Simulation summary

We ran DFT-r2SCAN on the rhombohedral Hg4ZnSe2Te3(11-20) surface in R3m, no. 160 (film 6.6 angstroms in thickness) and found that its ionization potential is 5.31 eV.